First-principles data

compound	case	functional	remark	result
initially bare amorphous Al2O3, after replacing 9.9 O per nm² by 2 F each	1.11 nm² cell	r²SCAN+rVV10	a rebuilt layer, which a real surface needn't reach; one patch of a glass that a learned potential made; the slab may be too thin	Q_Bader (mean) of added F bound to 2 Al -0.89 e; d(F-Al), mean for added F bonded to 2 Al 1.819 Å
an isolated pair of neutral V and Cu atoms	lowest electronic state found, relative to the separate atoms	scalar-relativistic r²SCAN	not checked against measurements; r2SCAN's free V atom has a configuration that isn't the lowest in CCSD(T)	interatomic potential at 0.8 Å 192.6 eV; interatomic potential at 0.9 Å 117.5 eV; interatomic potential at 1 Å 71.95 eV; interatomic potential at 1.1 Å 43.84 eV; interatomic potential at 1.2 Å 26.61 eV; interatomic potential at 1.3 Å 16.11 eV